First-principles data

| Formula | System | Theory | Kinetic energy distribution (KED) fraction for the Be atom in the defect | Fraction of the mode's kinetic energy on one N atom 1.67 Å from the defect Be atom | Fraction of the mode's kinetic energy on one N atom 1.66 Å from the defect Be atom | Fraction of the mode's kinetic energy on one N atom 1.71 Å from the defect Be atom | Mode KE fraction on one Mg (2.26 Å from defect Be) | Polar angle θ of the displacement relative to c (defect Be) [degrees] |
|---|---|---|---|---|---|---|---|---|
| hexagonal gallium(III) nitride | Mg-Be pair (Mg_Ga–Be_i), charge +1, Cs symmetry, local vibrational mode: the 2nd highest of 8 | r2SCAN | 0.59 | 0.07 | 0.07 | 0.06 | 0.04 | 87 |